Computed values

Al (Fm-3m), uniaxial tension along [100] superimposed on a constant hydrostatic pressure of 8 GPa, other stress components relaxed, stress and strain relative to the hydrostatic state by r2SCAN (remark: past the first instability in r2SCAN) → separation of the neighboring aluminum atoms pulled apart most under tensile loading to 17.5% strain 2.958 Å, separation of the neighboring aluminum atoms pulled apart most under tensile loading to 20% strain 2.992 Å, separation of the neighboring aluminum atoms pulled apart most under tensile loading to 22.5% strain 3.028 Å, separation of the neighboring aluminum atoms pulled apart most under tensile loading to 25% strain 3.064 Å, separation of the neighboring aluminum atoms pulled apart most under tensile loading to 27.5% strain 3.100 Å, separation of the neighboring aluminum atoms pulled apart most under tensile loading to 30% strain 3.137 Å